Task: estimate the DFT (PBEsol) result for Ga$_{3}$AlCa$_{2}$B$_{4}$O$_{14}$ (R3).
Answer: average volume per atom 13.6 A^3/atom